Simulation summary

CS<sub>2</sub> (P4<sub>2</sub>/mnm, tetragonal)
functional: HSE06+D3
density: 1.359 g/cm³
mean distance to the nearest neighbour: 1.541 Å
lattice constant a: 5.443 Å
lattice constant c: 6.281 Å
mean distance from the S site to its first shell of neighbours: 1.541 Å
measured: CS2 (Cmce): density = 1.554 g/cm³

ordered TiBr<sub>2.5</sub>I<sub>0.5</sub> (Amm2, orthorhombic)
functional: HSE06+D3
density: 4.108 g/cm³
mean distance to the nearest neighbour: 2.568 Å
lattice constant a: 6.036 Å
lattice constant b: 11.77 Å
lattice constant c: 7.079 Å
mean distance from the I site to its 2 nearest neighbours: 2.812 Å

Ge5SSe3Te (R3m), R3m order with 14% unlike pairs
functional: DFT (r2SCAN)
density: 5.276 g/cm³
mean distance to the nearest neighbour: 2.641 Å
lattice constant a: 3.947 Å
lattice constant c: 106.3 Å

La<sub>3</sub>NiRu<sub>2</sub>Sn<sub>3</sub> (P-62m, hexagonal)
functional: DFT (r2SCAN)
density: 8.495 g/cm³
mean distance to the nearest neighbour: 2.898 Å
lattice constant a: 7.440 Å
lattice constant c: 4.215 Å
mean distance from the Ru site to its 9 nearest neighbours: 3.007 Å

TiCr2VC2 (P63/mmc)
functional: DFT-PBEsol
density: 6.043 g/cm³
mean distance to the nearest neighbour: 2.085 Å
lattice constant a: 2.849 Å
lattice constant c: 17.74 Å
mean distance from the V site to its 12 nearest neighbours: 2.749 Å

RuSn<sub>3</sub>Sr (I4mm, tetragonal)
functional: DFT (r2SCAN)
density: 6.973 g/cm³
mean distance to the nearest neighbour: 2.763 Å
lattice constant a: 4.839 Å
lattice constant c: 11.08 Å
mean distance from the Ru site to its 5 nearest neighbours: 2.605 Å

Co<sub>10</sub>RhRu<sub>5</sub> (C222, orthorhombic)
functional: DFT-PBEsol
density: 10.96 g/cm³
mean distance to the nearest neighbour: 2.481 Å
lattice constant a: 5.033 Å
lattice constant b: 14.33 Å
lattice constant c: 5.033 Å
mean distance from the Ru site to its 12 nearest neighbours: 2.526 Å

Bi<sub>2</sub>LuY (P4/mmm, tetragonal)
functional: DFT-PBEsol
density: 9.558 g/cm³
mean distance to the nearest neighbour: 3.093 Å
lattice constant a: 4.376 Å
lattice constant c: 6.186 Å
mean distance from the Lu site to its 6 nearest neighbours: 3.094 Å

GaPtZn<sub>2</sub> (P6<sub>3</sub>/mmc, hexagonal)
functional: DFT (r2SCAN)
density: 10.48 g/cm³
mean distance to the nearest neighbour: 2.533 Å
lattice constant a: 4.244 Å
lattice constant c: 8.031 Å
mean distance from the Ga site to its 3 nearest neighbours: 2.451 Å

CrZn<sub>3</sub> (I4/mmm, tetragonal)
functional: DFT (r2SCAN)
density: 7.235 g/cm³
mean distance to the nearest neighbour: 2.675 Å
lattice constant a: 3.874 Å
lattice constant c: 15.18 Å
mean distance from the Zn site to its 12 nearest neighbours: 2.721 Å

HfTiZr4Sn4 (P4/m)
functional: DFT (r2SCAN)
density: 7.968 g/cm³
mean distance to the nearest neighbour: 2.880 Å
lattice constant a: 7.512 Å
mean distance from the Sn site to its 9 nearest neighbours: 2.952 Å

PtPu (Pm-3m, cubic)
functional: DFT-PBEsol
density: 17.71 g/cm³
mean distance to the nearest neighbour: 2.990 Å
lattice constant a: 3.453 Å
shortest distance from Pt to another atom: 2.990 Å